At the r2SCAN level, Sr2AgZn7 [P-4m2] shows a bulk elastic modulus of 56 GPa.
At the r2SCAN level, Sc3Hf2N4 [C2/m] shows a bulk elastic modulus of 190 GPa.
According to r2SCAN+rVV10, Cd4Te3Se [R3m] has a bulk elastic modulus of 45 GPa.
At the r2SCAN level, CaLaZnIn [F-43m] shows a bulk elastic modulus of 45 GPa.
At the r2SCAN level, Cu3Al [I4/mmm] shows a bulk elastic modulus of 152 GPa.
According to r2SCAN, Hf2IrAl3 [P63/mmc] has a bulk elastic modulus of 162 GPa.
According to r2SCAN, Ti4Mo2C3P3 [C2/c] has a bulk elastic modulus of 215 GPa.
At the r2SCAN+rVV10 level, C4H5O3F3 [P-1] shows a bulk elastic modulus of 14 GPa.
According to r2SCAN, YHfAg4 [P4/mmm] has a bulk elastic modulus of 104 GPa.
According to r2SCAN, ZrIrPdCu [Pmmm] has a bulk elastic modulus of 200 GPa.
At the r2SCAN level, shandite-type Co3InSnS2 shows a bulk elastic modulus of 113 GPa.
At the r2SCAN+rVV10 level, MnGaAlSe4 [I-4] shows a bulk elastic modulus of 42 GPa.